DFT results

r²SCAN+U and HSE06 predicts that FeP3O9 [Cc] has a wavenumber of the most intense infrared band of 1053 cm-1, an IR intensity of the most intense mode of 1364 km/mol, a total infrared intensity of 13007 km/mol and a max. polar LO freq. of 1329 cm-1.